First-principles data

formula; case; functional; hole effective mass mh* harmonically averaged over directions [m₀]
anti-Ruddlesden–Popper Ca4As2O; +1.5% biaxial strain in the (100) plane; vdW-DF-cx; 0.312